Simulation summary

Calculations on LaCuIrGe2 (I-4m2) with M11-L yield a density of electronic states g(E) within roughly 0.4 eV on either side of the Fermi level of 0.631 states/eV per atom.